YCuPdIn [#216] / DFT-HSE06 / DOS within ~0.2 eV of EF 0.479 states/eV per atom / mean carrier speed at the Fermi energy 6.575 10⁵ m/s / polycrystalline shear modulus in the Voigt-Reuss-Hill approximation 26.00 GPa / VRH-averaged elastic modulus E 71.57 GPa / second-order elastic constant C11 131.4 GPa / second-order elastic constant C12 78.61 GPa
L10 AuCu [P4/mmm], +2% uniaxial strain along [100], other dimensions held / DFT-HSE06 / DOS within ~0.2 eV of EF 0.208 states/eV per atom / mean carrier speed at the Fermi energy 12.48 10⁵ m/s / σ (uniaxial, tension positive) 4.296 GPa